KCrO$_2$ (R$\bar{3}$m), at 300 K; r2SCAN+U; lattice thermal conductivity κ$_L$ of an individual 100 nm crystallite along the a axis 20 W/mK; b-axis lattice thermal conductivity of a single 100 nm grain 20 W/mK; lattice thermal conductivity along the c axis within a single 100 nm grain 8.0 W/mK
CuV(PO4)2 (P21/m), at 600 K; DFT (r2SCAN); median group speed of heat-carrying modes in the direction of best heat conduction 2.7 km s⁻¹; median lifetime of phonons carrying heat along the best-conducting direction 7.7 ps
NaNbSe$_2$ (P6$_3$/mmc); r2SCAN with spin–orbit coupling (remark: The undoped crystal's own electrons and holes change the coefficient by 10 μV/K or more up to 10¹⁸ per cm³ at 600 K and up to 10¹⁹ at 900 K, and the second set's often at heavier doping and lower temperature too. Those values, of which some even have their sign reversed, hang on the gap, and on giving electrons and holes the same relaxation time. r2SCAN usually makes a gap too narrow. HSE06 gives these bands a gap of 0.97 eV); intrinsic σ/τ at 600 K 0.010 ×10¹⁸ per Ω m s; intrinsic σ/τ at 900 K 0.18 ×10¹⁸ per Ω m s
Ba2LaIrO6 (R-3); DFT (r2SCAN); ΔE$_f$ -2.5 eV/atom
N-phase NaNbO$_3$, n-type conduction; HSE06 with spin–orbit coupling; S at carrier concentration 1e+18 cm⁻³ and T = 300 K -604 μV K⁻¹; S at carrier concentration 1e+19 cm⁻³ and T = 300 K -407 μV K⁻¹; S at carrier concentration 1e+20 cm⁻³ and T = 300 K -224 μV K⁻¹; S at carrier concentration 1e+21 cm⁻³ and T = 300 K -110 μV K⁻¹
C$_{18}$H$_{14}$CuN$_8$ (P$\bar{1}$); r2SCAN+rVV10; maximum phonon frequency 3240 cm-1; mean phonon frequency 1051 cm-1; Debye temperature θ$_D$ from the average phonon frequency 2017 K; width of the largest phonon bandgap 788 cm-1; zero-point vibrational energy 195.5 meV atom⁻¹; mass-specific isochoric heat capacity at 298 K 1.06 J g⁻¹ K⁻¹
Mg$_3$FeO$_4$ (P2$_1$/m); r2SCAN+U; per-axis rms displacement of Mg atoms from equilibrium at 0 K 0.047 Å; per-axis rms displacement of Fe atoms from equilibrium at 0 K 0.041 Å; per-axis rms displacement of O atoms from equilibrium at 0 K 0.052 Å
CrO(SeO$_4$) (P$\bar{1}$), at 300 K; DFT (r2SCAN); third-order force as a percentage of the second-order force for classical thermal displacements 16; percentage contribution of four-phonon processes to the scattering of heat-carrying phonons 21; Wigner coherence term as a percentage of total κ$_L$ 9
Au2SeS (Cm); r2SCAN and r2SCAN+rVV10; electronic contribution to the dielectric constant 12.6; lattice contribution to the permittivity ε$_{latt}$ 0.73; n 3.55; birefringence Δn 1.361; sub-bandgap reflectance 0.314; electronic part of the polarisability (α$_{el}$) 17.1 Å³ per formula unit
InSnMoO$_6$ (P4$_2$nm); r2SCAN+U and HSE06; peak electromechanical coupling k² of the shear thickness mode 0.1 %; largest effective e$_{31}$ of a substrate-clamped film 0.22 C/m2; maximum thin-film energy harvesting figure of merit 0.2 GPa
YAg3S3 (R-3), electrons; HSE06 with spin–orbit coupling; S at carrier concentration 1e+18 cm⁻³ and T = 900 K -601 μV K⁻¹; S at carrier concentration 1e+19 cm⁻³ and T = 900 K -406 μV K⁻¹; S at carrier concentration 1e+20 cm⁻³ and T = 900 K -236 μV K⁻¹; S at carrier concentration 1e+21 cm⁻³ and T = 900 K -122 μV K⁻¹
LiSrAl$_3$N$_4$ (P$\bar{1}$), n-type conduction; HSE06 with spin–orbit coupling; S at carrier concentration 1e+18 cm⁻³ and T = 600 K -519 μV K⁻¹; S at carrier concentration 1e+19 cm⁻³ and T = 600 K -324 μV K⁻¹; S at carrier concentration 1e+20 cm⁻³ and T = 600 K -164 μV K⁻¹; S at carrier concentration 1e+21 cm⁻³ and T = 600 K -81 μV K⁻¹
AgCd$_2$AlO$_4$ (I$\bar{4}$2m), n-type conduction; r2SCAN with spin–orbit coupling (remark: The undoped crystal's own electrons and holes change the coefficient by 10 μV/K or more up to 10¹⁸ per cm³ at 300 K, up to 10¹⁹ at 600 K and up to 10¹⁹ at 900 K, and the second set's often at heavier doping and lower temperature too. Those values hang on the gap, and on giving electrons and holes the same relaxation time. r2SCAN usually makes a gap too narrow. HSE06 gives these bands a gap of 1.34 eV); S at carrier concentration 1e+18 cm⁻³ and T = 300 K -295 μV K⁻¹; S at carrier concentration 1e+19 cm⁻³ and T = 300 K -131 μV K⁻¹; S at carrier concentration 1e+20 cm⁻³ and T = 300 K -37 μV K⁻¹
chalcopyrite CdGeAs$_2$, positive charge carriers (holes); r2SCAN with spin–orbit coupling (remark: The undoped crystal's own electrons and holes change the coefficient by 10 μV/K or more up to 10¹⁹ per cm³ at 600 K and up to 10¹⁹ at 900 K, and the second set's often at heavier doping and lower temperature too. Those values, of which some even have their sign reversed, hang on the gap, and on giving electrons and holes the same relaxation time. r2SCAN usually makes a gap too narrow. HSE06 gives these bands a gap of 0.52 eV); highest power factor normalised by the relaxation time at 300 K with a Seebeck coefficient of magnitude no less than 100 microvolts per K 5.0 ×10¹⁰ W/(m K² s); highest power factor normalised by the relaxation time at 600 K with a Seebeck coefficient of magnitude no less than 100 microvolts per K 24 ×10¹⁰ W/(m K² s)
ZnGa2Te2Se2 (P1), at 300 K; r2SCAN+rVV10; 50% thermal conductivity accumulation frequency 36 cm-1; 90% thermal conductivity accumulation frequency 68 cm-1
Pb$_3$O$_4$ (Pbam), positive charge carriers (holes); r2SCAN with spin–orbit coupling; highest power factor normalised by the relaxation time at 300 K with a Seebeck coefficient of magnitude no less than 100 microvolts per K 3.1 ×10¹⁰ W/(m K² s); highest power factor normalised by the relaxation time at 600 K with a Seebeck coefficient of magnitude no less than 100 microvolts per K 8.8 ×10¹⁰ W/(m K² s)